Lu2PtAl3 in R-3m by HSE06 hybrid DFT -> density of states N(E) averaged over approximately EF ± 0.2 eV 0.483 states/eV per atom
Ca2MgO3 in P-3m1 by PBE0 -> calculated band-gap energy 6.5 eV
SnLa₃O in Pm3̄m, -0.8% biaxial strain in the (001) plane by HSE06 hybrid DFT (remark: without LO-TO splitting) -> highest phonon wavenumber at q = 0 (without LO–TO splitting) 365 cm^-1
In₃PtLa in I4mm, -2% biaxial strain in the (001) plane by DFT (PBEsol) (remark: without LO-TO splitting) -> highest phonon wavenumber at q = 0 (without LO–TO splitting) 192 cm^-1
BeCdSSe in Pmn2₁, +2.4% biaxial strain in the (001) plane, other dimensions held by r2SCAN meta-GGA (remark: without LO-TO splitting) -> highest phonon wavenumber at q = 0 (without LO–TO splitting) 527 cm^-1
ditantalum silicide in I4/mcm, +1.2% uniaxial strain along [100] by r2SCAN meta-GGA -> c-axis lattice parameter 5.030 angstrom, volumetric mass density 13.42 g/cm³, average nearest-neighbour interatomic distance 2.595 angstrom, min. Si–1NN distance 2.515 angstrom, largest Si–ligand distance in the first coordination shell 2.638 angstrom, mean strain normal to the load axis -0.375 % [experimental value: unstrained Ta2Si (C16, I4/mcm): density = 13.5 g/cm³; unstrained Ta2Si (CuAl2 type, I4/mcm): a = 6.157, c = 5.04 Å]
CoYSi₂ in Cmcm, on the lattice of LaCoSi2 by PBEsol+DMFT -> calculated band-gap energy 0.0 eV
AlZnMoTi in Pmmm by r2SCAN meta-GGA -> atomic volume 15 Å³/atom
In₃CoBa in Pm3̄m by DFT (PBEsol) (remark: without LO-TO splitting) -> highest phonon wavenumber at q = 0 (without LO–TO splitting) 265 cm^-1
Pd₂CuMg in P4/mmm, on the lattice of MgPtPd2 by PET-OMat-S (machine-learned potential) (remark: without LO-TO splitting) -> highest phonon wavenumber at q = 0 (without LO–TO splitting) 245 cm^-1
Sn₂TiSe₆ in R3̄ by HSE06+D3(BJ) -> formation energy from the elements -0.6 eV per atom
SnHfO₄ in Cmmm, 1 + 1 superlattice by r2SCAN meta-GGA -> calculated band-gap energy 3.1 eV
Hg₆CdS₇ in R3m by DFT (PBEsol) (remark: without LO-TO splitting) -> highest phonon wavenumber at q = 0 (without LO–TO splitting) 287 cm^-1
AgScBaSe₃ in Cmcm by DFT (PBEsol) -> formation energy from the elements -1.5 eV per atom
Rh₆La₂BC in Fm3̄m, on the lattice of Sm2Rh6BC by r2SCAN meta-GGA (remark: without LO-TO splitting) -> highest phonon wavenumber at q = 0 (without LO–TO splitting) 593 cm^-1
BeCd3S2Te2 in Fmm2 by r2SCAN meta-GGA -> lowest optical-branch frequency at the BZ center (negative for an imaginary mode) 46.78 cm^-1